Calculated properties

Formula	Symmetry	Case	Functional	Lattice thermal conductivity along [001] at 300 K obtained by solving the BTE with r2SCAN force constants [W m-1 K-1]
monoclinic Ba<sub>2</sub>O<sub>4</sub>Ti	C2/m, no. 12	temperature: 300	DFT-r2SCAN	1.56